Calculated properties

Cu2O [Pn-3m], Cl on O's site next to Mg on Cu's site, in its lowest form at each charge
functional: DFT-HSE06
remark: the supercell may bias an open shell's anisotropy; not checked against measurements
change in defect formation energy at -1.5% volumetric strain under hydrostatic deformation, charge state -1, Fermi level at the VBM: -54 meV
change in defect formation energy at +1.5% volumetric strain under hydrostatic deformation, charge state -1, Fermi level at the VBM: 17 meV
strain-induced change in formation energy of the defect in charge state -1 with the Fermi level at the valence band maximum, most favourable orientation, (001) biaxial strain of -2%: -213 meV
strain-induced change in formation energy of the defect in charge state -1 with the Fermi level at the valence band maximum, most favourable orientation, (001) biaxial strain of +2%: -312 meV
strain-induced shift in formation energy for the lowest-energy defect orientation, uniaxial stress along [110], -1% strain, q = -1, E_F = E_VBM: -66 meV
strain-induced shift in formation energy for the lowest-energy defect orientation, uniaxial stress along [110], +1% strain, q = -1, E_F = E_VBM: -77 meV

hexagonal lanthanum oxide [P3̄m1, no. 164], Co incorporated on the La sublattice, total magnetic moment 5 μB for q = +1 and 4 μB for q = 0
functional: DFT-HSE06
generalized coordinate change ΔQ, charge states +1/0: 2.61 amu^½ Å
maximum atomic displacement between charge states +1 and 0: 0.14 Å

hydroxylated wurtzite ZnO(0001) surface at a bridging OH coverage of 5.6 nm⁻², band of the bend of OH bonded to Mo and Zn (mixed with the Mo-O stretch of OH bonded to Mo and Zn; the lower in wavenumber of 2 such; one mode per cell) at the reacting site after the step O-H* + MoO2Cl2 → O-MoO2Cl* + HCl, 1.1 nm² supercell
functional: DFT-PBEsol
remark: such values missed their lab check in r2SCAN+rVV10; the slab has an unscreened polarization field; the product may have lower forms
harm. freq.: 508 cm-1

diffusion of the pair of substitutional W and a vacancy on Si sites along the (011) twin boundary in MnP-type NiSi
functional: DFT-PBEsol
remark: not checked against measurements; a path might leave an antisite behind
migration barrier E_m, [100] direction: 1.87 eV
migration barrier E_m, [011̄] direction: 1.87 eV
minimum migration barrier over directions, relative to the bulk value: 0.50 eV
migration barrier in the easiest direction minus the bulk's, plus the segregation energy: -0.24 eV

an extra W atom in amorphous HfO2, charge +5, mean over cells
functional: DFT-r2SCAN
remark: not checked against measurements; a learned potential made the glass; a saddle is unconfirmed; a lower path may be missing
migration barrier over 10 Å from the lowest-energy site: 6.82 eV

B- and P-doped silica glass with B:P:Si = 3:2:14 (simulated as Si₂₈B₆P₄O₇₅), reaction Si-O + H2S → Si-SH + H-O of one molecule with one Si-O bond, at the TS for cleavage of one typical Si–O bond (length 1.61 Å, Si–O–Si angle 150°, Si center bound to 4 O, departing O to 2 Si)
functional: r2SCAN+rVV10
remark: the glass is a bond-switching model
QTAIM charge of the attacked Si center: 3.19 e
leaving O Bader charge: -1.52 e
atoms-in-molecules (AIM) net charge of the molecule's sulfur: -0.58 e
Bader charge on the transferred H atom: 0.57 e

7 atomic layers of N-terminated rocksalt TaN(111) between CsCl-type RuAl(110) leads, films in order from the bottom, supercell of 8/12/8 surface cells, strained ≤ 3% to match, close-packed rows of each film at 7° then 7° to those of the film below
functional: PBEsol + Landauer transport
remark: the same calculation in r2SCAN missed its lab check on sharp joins of pure metals; an idealized interface; a form of nearly equal energy has another resistance; a layer is distorted or partly rebuilt; this functional has a lower form
area-normalized resistance: 23.8 fΩ m²
average probability of electron reflection: 97.0 %
conductance per area from the Landauer formula: 0.04078 ×10¹⁵ S/m²

splitting of Al(CH₃)₂F* into co-products Al(CH₃)F* and CH₃* on the (100) face of rhodium
functional: harmonic transition-state theory on r2SCAN+rVV10//rev-vdW-DF2
remark: the same calculation in rev-vdW-DF2 missed its lab check on barriers; no saddle, as the path falls straight to the products; a reactant or product has no intact minimum
log10 of the reverse rate constant in s⁻¹ at 300 °C, per site at unit coverages: 0.5

hydroxylated monoclinic HfO2(-111), with 2.3 terminal OH and 2.3 bridging OH per nm², Cl atom (bonded to Nb, and to Hf of the surface; Cl-Nb 2.58 Å, Cl-surface Hf 2.81 Å) of intact adsorbed NbCl5, coverage 0.76 per nm²
functional: r2SCAN on r2SCAN+rVV10 geometries
remark: a bond of the surface opens
ground-state Bader charge of Cl: -0.67 e
Bader charge of Cl with the core hole (hole charge included): 0.01 e
change in adsorbate Bader electron population from the ground state to the core-hole state (overestimates electron transfer): 0.16

bare Cu(111), C atom (bonded to 3 H and As; one of 3 alike) of intact adsorbed AsMe3, coverage 1.14 per nm²
functional: r2SCAN on r2SCAN+rVV10 geometries
ground-state Bader charge of C: -0.37 e

initially bare TiN(100) surface with N replaced by 2 O (8.4 per nm²), recoil ejection of TiO from the surface, outward-normal kick to the whole TiO group incl. shared ligands, 3 Ti-O and 1 O-Ti bonds to the surface, Ti 0.61 Å below the highest atom, 0.71 nm² cell, 0 K
functional: RPBE on r2SCAN geometries
remark: not checked against measurements
energy to remove a neutral TiO fragment to infinity without any relaxation: 11.51 eV

In-Ga-Zn oxide (amorphous, 2:3:1 metal atomic ratio), O atom (bonded to 1 In and 2 Ga; to 1 In and 3 Ga without the defect; 3.11 Å from the defect) at an O vacancy (charge 0; the missing O was bonded to 1 In, 1 Ga and 1 Zn; nearest metals In at 1.8 Å, Ga at 2.0 Å, Zn at 2.2 Å, In at 3.3 Å and In at 3.5 Å)
functional: LAK on r2SCAN geometries
remark: such values missed their lab check; a learned potential made the glass; includes a lasting rearrangement of the glass
C_Q (e²qQ/h) of ¹⁷O: 5.20 MHz

amorphous InZnO_x (In/Zn = 2/1), O atom (bonded to 2 In and 2 Zn; 3.80 Å from the defect) at interstitial H (charge -1; as a hydroxyl; nearest metals Zn at 2.1 Å, Zn at 2.4 Å, In at 2.7 Å, In at 2.8 Å and In at 2.9 Å)
functional: HSE06 on r2SCAN geometries
remark: such values missed their lab check; a learned potential made the glass; it may ionize in a larger cell; metals trap two of the electrons, and in HSE06 such forms are almost never as stable as charge +1
C_Q (e²qQ/h) of ¹⁷O: 2.13 MHz

SiO2 on Si3N4, Si dangling bond (backed by three N) with Al in place of the Si (charge -1; spin moment 1 μB; 2.1 Å into the amorphous Si3N4 from the interface; nearest its centre are Al at 0.0 Å, N at 1.8 Å and N at 1.9 Å) in a stack
functional: PBEsol on HSE06 geometries
remark: atoms' shifts narrowly missed their lab check; one small model of the interface
defect-induced Si 2p core-level binding-energy shift without final-state effects, for an individual atom 3.6 Å from the defect centre: -0.40 eV

InAlP2 [P-4m2], Cl on P's site
functional: G0W0 from r2SCAN + r2SCAN relaxation energies
remark: not converged with the cell's size; not checked against measurements
(+2/0) thermodynamic transition level above the valence band edge: 1.34 eV

C [Fd-3m], Ge on C's site next to interstitial C, charge -1, spin 1/2, about Cs symmetry, nucleus: C with 3 C at 1.33 to 1.44 Å and 1 Ge at 2.08 Å, part of the defect, 1.33 Å from the atom with the most spin
functional: DFT-HSE06
¹³C hyperfine tensor eigenvalue with the smallest absolute value: -23.8 MHz
¹³C hyperfine tensor eigenvalue with the second-largest absolute value: -24.9 MHz
principal ¹³C hyperfine coupling constant of largest magnitude: -31.0 MHz
core-polarization contribution to the ¹³C isotropic hyperfine coupling constant: 2.50 MHz

polar o-ZrO₂ co-doped on the cation sublattice with Mg (6.25%) and Ta (12.5%), fully relaxed (zero stress), one Zr₂₆Ta₄Mg₂O₆₄ SQS realization, single ferroelectric domain, Voigt axes 1 ∥ long lattice vector and 3 ∥ P counted from fluorite
functional: DFT-r2SCAN
remark: not checked against measurements
d33 piezoelectric coefficient: -2.1 pm/V
d31 piezoelectric coefficient: -7.0 pm/V
d32 piezoelectric coefficient: -2.5 pm/V
d15 piezoelectric coefficient: -5.1 pm/V
d24 piezoelectric coefficient: 9.0 pm/V
d33,f (clamped film, along c): -4.45 pm/V

initially bare 4H-SiC(11-20), after adsorbing 18.6 Cl per nm², removal of one surface atom as SiCl3(g), 1.07 nm² cell
functional: RPBE//r2SCAN+rVV10
remark: not checked against measurements; a rebuilt layer, which a real surface needn't reach; an upper bound
E_removal (easiest site found, any ligands from the surface): -0.84 eV

otherwise clean Si(001)-2×1, with its top layer of Ge, loss peak (mostly the symmetric Si-H stretch of SiH2 bonded to two Ge) in the infrared difference spectrum (after less before, reacting groups only, field normal to the surface, 20 cm-1 line width) of the step SiH2* → SiH* + H* (bridging neighbouring atoms of two dimers in one row (Ge and Ge)), 2.4 nm² supercell
functional: r2SCAN+rVV10
remark: not checked against measurements; the product may have lower forms
equivalent single-line IR intensity of the bleach (peak-height basis, per cell): 30 km/mol

additional S atom in a-TaN, single-cell result, rate-determining transition state of the easiest path percolating through the periodic cell, local environment N 1.61, Ta 2.33, Ta 2.34, Ta 2.80 Å, without zero-point energy
functional: DFT-r2SCAN
remark: not checked against measurements; the glass itself settled at a site, which makes this unsure; the glass itself settled at a saddle, which makes this unsure; a most stable site has a host atom moved to another place, and a lower one may have been missed; one hop may have a higher saddle; for H in metallic glasses such barriers are mostly above the measured ones; a learned potential made the glass
diffusion barrier: 5.68 eV

C_Si substitutional defect at the (101) twin boundary in C54-type TiSi₂, substituting for Si on the boundary plane, one solute atom per 0.80 nm², with a the shortest axis and c the longest
functional: DFT-r2SCAN
remark: not checked against measurements; the solute relaxes over 1 Å off that site
segregation energy from its most stable form, off the lattice sites beside an empty Si site, in bulk TiSi2 (negative if bound): -1.58 eV

Ti interstitial in a-Al₃O₃N, electron chemical potential at midgap
functional: HSE06 on r2SCAN geometries
remark: not checked against measurements; a learned potential made the glass
minimum-energy charge state q: 3 e

amorphous Ga₂O₃ (a-Ga₂O₃), hydroxyl's O at an O vacancy holding two H (charge +2)
functional: HSE06 on r2SCAN geometries
remark: such values missed their lab check; a learned potential made the glass
mean abs(C_Q) of ¹⁷O over 8 sites: 6.20 MHz
minimum magnitude of the ¹⁷O quadrupolar coupling constant C_Q over 8 sites: 4.85 MHz
maximum magnitude of the ¹⁷O quadrupolar coupling constant C_Q over 8 sites: 8.02 MHz
spread (1 s.d.) in the absolute value of the nuclear quadrupole coupling constant C_Q of ¹⁷O among 8 sites: 1.21 MHz

dimerized Ge(100)-(2×1) with one terminal Ge-H bond per dimer atom, etch step (*Ge)2(*GeH)GeBr + HBr(g) → (*Ge)(*GeH)GeBr2 + *GeH (HBr breaking the Ge-Ge back bond), 1.28 nm² supercell
functional: r2SCAN+rVV10
remark: its k-points omit Γ, so the gap may be too wide
vacuum-referenced highest occupied eigenvalue of the slab prior to the step: -5.21 eV
lowest unoccupied level of the slab relative to the vacuum level before reaction: -3.82 eV
slab HOMO energy vs. vacuum after reaction, with any gas-phase product removed: -5.47 eV
bottom of the slab's unoccupied states relative to vacuum at the end of the step, with any evolved gas removed: -4.10 eV